First-principles data

Within r2SCAN+rVV10 shifted to the HSE06 gap, C14H10Cl4Fe2N8 (P21/c) is found to have a refractive index at 589 nm (at 17° from c) of 1.66, a refractive index at 589 nm (along b) of 2.00 and a refractive index at 589 nm (at 20° from a) of 2.09.
trigonal Pt₂ScZn₂Zr (P3̄m1) was studied in r²SCAN, where its mean Bader charge (Sc) equals 1.61 e, its mean Bader charge (Zr) equals 1.70 e, its mean Bader charge (Pt) equals -1.70 e and its mean Bader charge (Zn) equals 0.04 e.